LDA (VWN) gives Ge4SSe3 [Pm] (+2% uniaxial strain along [010]) a theoretical E_g (direct) of 0.975 eV.

r²SCAN predicts that Sr2RhFeSn2 [P-4m2] (remark: not the ground state) has a N(E) within ~0.2 eV of E_F of 0.608 states/eV per atom, a spin polarization near E_F of 2.36 % and a maximum atom-resolved spin moment of 2.767 Bohr magnetons.

RS-DDH gives WMg4Te3O16 [C2, #5] a theoretical bandgap of 5.08 eV.

GGA-PBEsol predicts that CO2 (carbon dioxide) [P6222, #180] has a m_e* of 1.18 m_0.

PBEsol+DMFT predicts that Co4Ir [C2/m, #12] (uniaxial ε_[100] = -2.4%, ε_⊥ = 0) has a theoretical bandgap of 0.00 eV.

r²SCAN gives NbHf3CN2 [Imm2, #44] (uniaxial strain ε = +0.5% along [001]) a N(E) within ~0.2 eV of E_F of 0.399 states/eV per atom, an E_strain of 0.350 meV per atom and a uniaxial tensile stress (negative in compression) of 1.899 GPa.

r²SCAN gives AlNi2Li [P4/mmm, #123] a N(E) within ~0.2 eV of E_F of 0.401 states/eV per atom and a Fermi-surface average of v_F of 4.794 10⁵ m/s.

PET-OMat-S (machine-learned potential) predicts that Pd5NiSi3 [I-4m2, #119] has a G_VRH of 35.92 GPa, an E_VRH of 100.0 GPa, a c11 of 208.6 GPa, a c12 of 123.0 GPa, a c13 of 132.9 GPa and a c33 of 203.0 GPa.